* Zn2SSe (R3m, No. 160), at 4.5 gigapascals: GLLB-SC calculated Eg (direct) 2.898 eV
* Fr3RbNa2BiAs (P3m1, No. 156): HSE12s calculated Eg (direct) 0.195 eV